Simulation summary

Within PBEsol, monoclinic GdAg2Zn (C2/c) is found to have a DOS within ~0.2 eV of EF of 0.553 states/eV per atom, a spin polarisation in the vicinity of the Fermi level of -18.02 % and a maximum atom-resolved spin moment of 6.975 μB. orthorhombic ScGe2 (Cmcm) (+2.25% shear strain between [100] and [001]) was studied in rSCAN, where its DOS within ~0.2 eV of EF equals 0.380 states/eV per atom. Within LDA, tetragonal Y2ZrO2 (I4/mmm) is found to have a DOS within ~0.2 eV of EF of 1.017 states/eV per atom. Within r²SCAN, orthorhombic Sr3Cu2Sn2 (Immm) is found to have a DOS within ~0.2 eV of EF of 0.545 states/eV per atom. Within PBEsol+U+SOC, rhombohedral Gd2Rh3Al (R-3m) (at 5 GPa) is found to have a DOS within ~0.2 eV of EF of 0.430 states/eV per atom, a maximum atom-resolved spin moment of 6.893 μB and a largest single-atom μ_orb (magnitude) of 0.008 μB. Within MS1, monoclinic In3GaP2Sb2 (Pm) is found to have a DOS within ~0.2 eV of EF of 0.076 states/eV per atom. monoclinic ReAu3Cu (C2/c) was studied in N12, where its DOS within ~0.2 eV of EF equals 0.934 states/eV per atom, its spin polarisation in the vicinity of the Fermi level equals -6.59 % and its maximum atom-resolved spin moment equals 0.746 μB. Pd7Al3 (C2/m) was studied in vdW-DF3-opt2, where its DOS within ~0.2 eV of EF equals 0.301 states/eV per atom. monoclinic La2Mo2C3 (C2/m) was studied in GAM, where its DOS within ~0.2 eV of EF equals 0.502 states/eV per atom. tetragonal Ni5PdIn2 (I4/mmm) was studied in PBEsol, where its DOS within ~0.2 eV of EF equals 1.020 states/eV per atom, its spin polarisation in the vicinity of the Fermi level equals -47.15 %, its shear modulus (VRH average) equals 69.32 GPa, its Young's modulus (Voigt–Reuss–Hill average) equals 183.9 GPa, its elastic constant C11 equals 290.8 GPa and its elastic constant C12 equals 94.10 GPa. tetragonal TiCrIr6 (P4/mmm) was studied in r²SCAN, where its DOS within ~0.2 eV of EF equals 0.708 states/eV per atom, its spin polarisation in the vicinity of the Fermi level equals 31.88 % and its maximum atom-resolved spin moment equals 2.207 μB. Ni6ZnCd (P-6m2) was studied in PBEsol, where its DOS within ~0.2 eV of EF equals 1.112 states/eV per atom, its spin polarisation in the vicinity of the Fermi level equals -52.54 % and its maximum atom-resolved spin moment equals 0.389 μB. Within HSE06, tetragonal MgAg2Cd (P4/mmm) is found to have a DOS within ~0.2 eV of EF of 0.264 states/eV per atom. Within r2SCAN+SOC, tetragonal LiTiPb2O6 (I4/m) is found to have a DOS within ~0.2 eV of EF of 0.301 states/eV per atom. Within PBEsol, trigonal PdAu2In (P3m1) is found to have a DOS within ~0.2 eV of EF of 0.357 states/eV per atom and a mean Fermi velocity ⟨vF⟩ of 7.522 10⁵ m/s. Within PBEsol, orthorhombic PbSnZnSe3 (Imm2) is found to have a DOS within ~0.2 eV of EF of 0.098 states/eV per atom.